Formula	Space group	System	Method	Remark	Calculated largest Eg near the Fermi energy [eV]
rhombohedral BaSrNCl	R3m	neutral Ba-site vacancy, 28-atom cell	DD-r2SCANH	doubtful	1.522